Computed values

1. strontium copper antimonide (SrCu$_{2}$Sb$_{2}$) [P4/nmm], substitutional Bi on the Sb site (BiSb) (5-fold site), dopant: Bi, 25%: revPBE density of states within about 0.4 eV of the Fermi energy 0.318 states/eV per atom
2. Co2PAs [Pmn21]: DFT-PBEsol density of states within about 0.2 eV of the Fermi energy 0.534 states/eV per atom